Computed values

Li2SrSe2 (No. 164) by PBEsol+D3(BJ) → formation energy per atom -1.61 eV per atom